DFT results

Zr2Cu2Ga3 (No. 11), Ga_Zr^0 center (9-fold site), 28-site supercell / HSE / electronic density of states near the Fermi level (within about 0.4 eV) 0.298 states/eV per atom